Compound; Symmetry; Case; Functional; Remark; Result; measured
GeSb₂Se₄; #160; -; HSE06 hybrid DFT; doubtful: the step to a band edge, which was taken from another method's bands, may not hold here; calculated direct band gap 0.327 eV; -
AgBiS2; R-3m; neutral S vacancy, 28-atom cell; HSE06@PBE; -; "calculated widest band gap in the vicinity of the Fermi level 1.099 eV; calculated gap between the highest occupied and lowest unoccupied levels 1.099 eV"; undoped AgBiS2 (cubic distorted rocksalt, Fm-3m): optical gap = 0.9 eV (bulk)
GeSi₂; #1; Al_Ge (next to 1 Ge and 3 Si), 1 in every 8 substituted; PET-OMat-S (machine-learned potential); -; energy of substitution 0.53 eV; -
YTaGa₆ (100); #107; 8.0 Å slab; r2SCAN meta-GGA; -; calculated E_g 0.00 eV; -